Calculated properties

compound & space group & case & method & result \\
\hline
Nb$_3$Ni$_3$Si$_2$B & P-62m & - & DFT (PBE) & atomic volume 13 Å^3/atom \\
Cs3FeCl2F4 & P4/mmm & - & DFT (r2SCAN) & maximum atomic magnetic moment μ$_{max}$ 3.92 μ_B; net magnetization 0.00 T; ferromagnetic stabilization energy relative to the lowest competing magnetic order -133 meV per magnetic atom \\
Na$_4$CoO$_4$ & P-42$_1$c & - & DFT (r2SCAN) & atomic volume 13 Å^3/atom \\
VBO4 & I41/amd & no spin & DFT (r2SCAN) & calculated energy band gap 1.3 eV \\
MgRh$_2$Cu & Fm-3m & - & DFT (PBE) & ρ$_{calc}$ 8.66 g cm⁻³; ΔE vs. competing phases 119 meV atom⁻¹; crystal binding energy relative to isolated atoms 4.24 eV per atom; D(E$_F$) 1.47 per eV per atom \\
RbLu$_2$F$_7$ & P4/mbm & - & DFT (PBE) & ρ$_{calc}$ 5.85 g cm⁻³; ΔE vs. competing phases 63 meV atom⁻¹; crystal binding energy relative to isolated atoms 5.48 eV per atom \\
Lu$_3$O$_4$I & Cmcm & - & hybrid DFT (HSE06) & calculated smallest direct band-gap energy E$_g$,dir 5.58 eV \\
AlTeBr & Pnma & - & r2SCAN+D4 & atomic volume 33 Å^3/atom \\